r²SCAN gives the recoil ejection of ZnCl from the surface of a-InGaZnO₄ with each replaced O exchanged for 2 Cl, 0.9 per nm², starting from the bare surface (outward-normal kick to the whole ZnCl group incl. shared ligands, 2 Zn-O, 1 Zn-Cl and 1 Cl-Zn bonds to the surface, Zn 1.37 Å below the highest atom, 1.16 nm² cell, 0 K) (remark: a learned potential made the glass) a mean length of its Zn-O bonds to the surface before the kick of 1.92 Å, a pre-kick Zn-Cl surface-attachment bond length of 2.50 Å, a pre-kick Cl-Zn surface-attachment bond length of 2.30 Å, a length of the group's internal Zn-Cl bond before the kick of 2.27 Å, a total Bader charge of the group before recoil of 0.67 e and a QTAIM charge of the kicked Zn atom prior to the kick of 1.25 e.

r²SCAN gives the recoil ejection of Zn from the surface of bare wz-ZnO(101̄0) (T = 0 K, cell area A = 1.34 nm², outward recoil ⊥ surface, Zn bound to 4 substrate O atoms, height −0.84 Å relative to the topmost atom) a mean length of its Zn-O bonds to the surface before the kick of 1.96 Å, a QTAIM charge of the kicked Zn atom prior to the kick of 1.27 e and an avg. Bader charge (bonded O neighbors, pre-kick) of -1.24 e.